Simulation summary

monoclinic SnGe<sub>3</sub>Se<sub>2</sub>Te<sub>2</sub> in Pm, +4.5% shear deformation between [010] and [001]; rev-vdW-DF2; energy relative to the unstrained cell 2.115 meV/atom; shear stress 0.418 GPa
orthorhombic Ca<sub>2</sub>SnO<sub>4</sub> in Pbam, biaxially strained by -1.5% in the (010) plane; PBEsol+D3(BJ); energy relative to the unstrained cell 4.477 meV/atom; mean in-plane stress, positive in tension -3.804 GPa
orthorhombic Mn<sub>5</sub>In in Cmmm, uniaxial strain ∥ [010]: -2%; MACE-MPA-0 (machine-learned potential); energy relative to the unstrained cell 1.319 meV/atom; uniaxial stress, positive in tension -1.531 GPa
trigonal Fe<sub>3</sub>Co<sub>2</sub> in P-3m1, biaxially strained by -1.5% in the (0001) plane; PET-OMat-S (machine-learned potential); energy relative to the unstrained cell 5.257 meV/atom; mean in-plane stress, positive in tension -4.391 GPa
tetragonal FeNi<sub>4</sub>Zn<sub>3</sub> in P4/mmm, +2% biaxial strain parallel to (001), zero out-of-plane strain; DFT-PBEsol; energy relative to the unstrained cell 8.965 meV/atom; mean in-plane stress, positive in tension 6.458 GPa
rhombohedral ScRh<sub>4</sub>In<sub>3</sub> in R-3m, +6.75% shear deformation between [1-100] and [0001]; PET-OMat-S (machine-learned potential); energy relative to the unstrained cell 12.65 meV/atom; shear stress 3.765 GPa
rhombohedral Bi<sub>8</sub>Te<sub>3</sub> in R-3m, uniaxial strain ∥ [0001]: -1%; GFN1-xTB (tight binding); energy relative to the unstrained cell 0.339 meV/atom; uniaxial stress, positive in tension -0.335 GPa
CuAlSSe in I212121, +3% biaxial strain in the (010) plane; DFT (r2SCAN); energy relative to the unstrained cell 10.15 meV/atom; mean in-plane stress, positive in tension 2.708 GPa
zinc-blende BeS in F-43m, -2% biaxial strain in the (001) plane; SevenNet-l3i5 (machine-learned potential); energy relative to the unstrained cell 5.088 meV/atom; mean in-plane stress, positive in tension -2.861 GPa
tetragonal Ag<sub>3</sub>CuS<sub>2</sub> in I4<sub>1</sub>/a, biaxially strained by -0.8% in the (001) plane; SevenNet-0 (machine-learned potential); energy relative to the unstrained cell 0.292 meV/atom; mean in-plane stress, positive in tension -0.279 GPa
monoclinic PbTiAs<sub>2</sub>O<sub>8</sub> in C2/m, biaxially strained by +1.5% in the (010) plane; DFT-PBEsol; energy relative to the unstrained cell 1.425 meV/atom; mean in-plane stress, positive in tension 1.374 GPa
AlN, +1.5% shear deformation between [1-100] and [11-20]; PET-OMAD-S (machine-learned potential); energy relative to the unstrained cell 0.895 meV/atom; shear stress 1.804 GPa
orthorhombic Al<sub>2</sub>TiO<sub>5</sub> in Pnnm, biaxially strained by +1% in the (010) plane; PET-MAD-S 1.6 (machine-learned potential); energy relative to the unstrained cell 2.036 meV/atom; mean in-plane stress, positive in tension 2.779 GPa
ZnGaF5 in Immm, +1.5% uniaxial strain along [100]; DFT-PBEsol (remark: doubtful: two programs disagree under PBEsol); energy relative to the unstrained cell 1.838 meV/atom
monoclinic ordered Si<sub>0.5</sub>Ge<sub>0.3</sub>Sn<sub>0.2</sub> in Cm, uniaxial strain ∥ [001]: -0.75%; GFN1-xTB (tight binding); energy relative to the unstrained cell 0.465 meV/atom; uniaxial stress, positive in tension -0.830 GPa
SnCd4Se4Te in R3m, +0.8% biaxial strain in the (0001) plane; PET-MAD-S 1.6 (machine-learned potential); energy relative to the unstrained cell 0.940 meV/atom; mean in-plane stress, positive in tension 0.758 GPa
tetragonal Ba<sub>2</sub>Ag<sub>4</sub>In<sub>3</sub>Ga in P-4m2, uniaxial strain ∥ [110]: +1%; MACE-MPA-0 (machine-learned potential); energy relative to the unstrained cell 0.174 meV/atom; uniaxial stress, positive in tension 0.206 GPa
monoclinic RbCdInI<sub>4</sub>Br<sub>2</sub> in C2, biaxially strained by +0.75% in the (001) plane; PET-MAD-S 1.6 (machine-learned potential); energy relative to the unstrained cell 0.392 meV/atom; mean in-plane stress, positive in tension 0.199 GPa
monoclinic CaPb<sub>3</sub>Ge<sub>2</sub>O<sub>8</sub> in C2, uniaxial strain ∥ [010]: -0.5%; DFT (r2SCAN); energy relative to the unstrained cell 0.137 meV/atom; uniaxial stress, positive in tension -0.582 GPa
trigonal InAl<sub>2</sub> in P-3m1, biaxially strained by -1% in the (0001) plane; PET-MAD-S 1.6 (machine-learned potential); energy relative to the unstrained cell 1.054 meV/atom; mean in-plane stress, positive in tension -0.889 GPa
BaMg2Si2O7 in C2/c, +2% uniaxial strain along [100], other dimensions held; rigid-ion Morse (force field); energy relative to the unstrained cell 1.341 meV/atom; uniaxial stress, positive in tension 1.546 GPa
monoclinic CuGaTeS in Cc, +2% biaxial strain parallel to (001), zero out-of-plane strain; DFT (r2SCAN) (remark: doubtful: two programs disagree under PBEsol); energy relative to the unstrained cell 7.594 meV/atom
tetragonal Mg<sub>2</sub>HgZnS<sub>4</sub> in I-42m, +0.75% shear deformation between [100] and [001]; PET-OMat-S+D3(BJ) (machine-learned potential); energy relative to the unstrained cell 0.106 meV/atom; shear stress 0.208 GPa
tetragonal KNaCdSnS<sub>4</sub> in I-4, +0.75% shear deformation between [100] and [001]; PET-OMat-S (machine-learned potential); energy relative to the unstrained cell 0.065 meV/atom; shear stress 0.099 GPa